Formula; Symmetry; Method; Result
Al2AsP; #160; PET-OMat-S (machine-learned potential); volume 22.2 Å^3/atom
AgNO3; #167; HSE06@PBE; calculated Eg^dir 3.297 eV